Simulation summary

According to r2SCAN meta-GGA, orthorhombic Ba₃SrSSe₃ (space group Pmmm) has an energy of formation of -2.4 eV per atom.
According to DFT-LDA, orthorhombic Ba₂MgBi₂ (space group Cmc2₁) (remark: doubtful: it includes the strain energy of another functional's geometry) has an energy of formation of -0.9 eV per atom.
At the r2SCAN meta-GGA level, orthorhombic SrCO₃ (space group Imm2) shows an energy of formation of -2.4 eV per atom. When SrCO3 (strontianite, Pnma) is measured, the formation enthalpy is -1218 kJ/mol, or -2.525 eV/atom (298 K).
At the DFT (PBEsol) level, trigonal NaLiBe₂Bi₂ (space group P-3m1) shows an energy of formation of 0.0 eV per atom.
According to LAK, ScZnPO (space group P4/nmm) (remark: doubtful: it includes the strain energy of another functional's geometry) has an energy of formation of -1.9 eV per atom.
At the PET-OMat-S (machine-learned potential) level, trigonal Ru₂Al₇ (space group P-31m) shows an energy of formation of -0.2 eV per atom.
At the r2SCAN meta-GGA level, CaMg2Pd3 (space group P4/mmm) shows an energy of formation of -0.7 eV per atom.
According to DFT (PBEsol), hexagonal TiSn (space group P6₃/mmc) has an energy of formation of -0.1 eV per atom.
At the PET-OMat-S+D3(BJ) (machine-learned potential) level, Te4AsP3I4 (space group P3m1) shows an energy of formation of -0.2 eV per atom.
At the OFR2 level, tetragonal Ca₂AgAl₇ (space group P-4m2) shows an energy of formation of -0.3 eV per atom.
At the r2SCAN meta-GGA level, Ca2RuH6 (space group Fm-3m) shows an energy of formation of -0.7 eV per atom.
According to HSE06 hybrid DFT, Na2SrOsO6 (space group Fm-3m) has an energy of formation of -1.4 eV per atom.
At the OFR2 level, tetragonal CaNiGe (space group P4/nmm) shows an energy of formation of -0.6 eV per atom.
At the N12 level, tetragonal GaGe₂Sb (space group I-42d) shows an energy of formation of 0.0 eV per atom.
According to HSE06 hybrid DFT, defect chalcopyrite CdGa2S4 (space group I-4) has an energy of formation of -0.8 eV per atom.
At the HSE06 hybrid DFT level, tetragonal AgLiCdSiS₄ (space group I-4) shows an energy of formation of -0.8 eV per atom.
According to optB88-vdW, tetragonal Sc₂ZrIn (space group P4/mmm) has an energy of formation of -0.3 eV per atom.
According to WC, monoclinic Sr₄O₂IBr₃ (space group Cm) has an energy of formation of -2.6 eV per atom.
At the DFT-LDA level, cubic Cu₃PSe₄ (space group P-43m) (remark: doubtful: it includes the strain energy of another functional's geometry) shows an energy of formation of -0.1 eV per atom.
At the HSE06 hybrid DFT level, hexagonal Zr₃Pt₂NiGa₃ (space group P-62m) (remark: doubtful: it includes the strain energy of another functional's geometry) shows an energy of formation of -1.0 eV per atom.
At the PBEsol+D3(BJ) level, BiSbSe2Te (space group P21/m) shows an energy of formation of -0.3 eV per atom.
According to r2SCAN+SOC, tetragonal AgZrZn₂ (space group P4/mmm) has an energy of formation of -0.2 eV per atom.
According to r2SCAN meta-GGA, Cd2Zn2SeTe3 (space group P3m1) has an energy of formation of -0.6 eV per atom.
According to DFT-LDA, TaAlSeCl4 (space group C2) has an energy of formation of -1.1 eV per atom.
At the MACE-MPA-0 (machine-learned potential) level, orthorhombic Cd₂HgSTe₂ (space group Imm2) shows an energy of formation of -0.4 eV per atom.
According to PET-MAD-S 1.6 (machine-learned potential), trigonal Hg₂PbSSe₂ (space group P3m1) has an energy of formation of -0.3 eV per atom.
At the PET-OMAD-S+D3(BJ) (machine-learned potential) level, monoclinic NaTlZnS₂ (space group C2/m) shows an energy of formation of -0.8 eV per atom.
At the PET-OMat-S (machine-learned potential) level, rhombohedral Pb₂Hg₂Zn₃Te₇ (space group R3m) shows an energy of formation of -0.3 eV per atom.
At the PET-OMat-S (machine-learned potential) level, trigonal Ba₂SnTe₃ (space group P-3m1) shows an energy of formation of -1.3 eV per atom.
At the DFT (PBEsol) level, rhombohedral ordered In₀.₄Al₀.₆Sb (space group R3m) shows an energy of formation of -0.1 eV per atom.
At the BEEF-vdW level, trigonal Sr₂SeH₂ (space group P-3m1) shows an energy of formation of -1.2 eV per atom.
At the DFT-LDA level, rhombohedral Sc₂InSe (space group R3m) shows an energy of formation of -1.0 eV per atom.